Simulation summary

1. a-SiO2 with an OH site density of 4.1 sites/nm², reaction O-H* + HfCp2Me2 → O-Hf(C5H5)2Me* + CH4 (HfCp2Me2 = bis(cyclopentadienyl)dimethylhafnium) at a full inhibitor layer of bis(dimethylamino)dimethylsilane (bound by SiMe2(NMe2)2 + H* → SiC4H12N* + C2H7N; 2.1 per nm²), less one molecule per cell,, 1.45 nm² cell, gas at 10 Pa: transition-state theory on rev-vdW-DF2//r2SCAN+rVV10 (remark: not checked against measurements; one patch of a glass that a learned potential made; the reference layer relaxed to a lower form; the slab has a lower form; with estimated vibrations) Arrhenius activation energy for reaction from the adsorbed state (250 °C) 0.77 eV, log10(k/s⁻¹) from the adsorbed state at 250 °C 4.9, log10(k_−1/s⁻¹) for the reverse step at 250 °C -9.1, log10 k_des (k_des in s⁻¹) for the gaseous product at 250 °C 12.8, log10 of the reaction probability per surface collision at 250 °C -7.0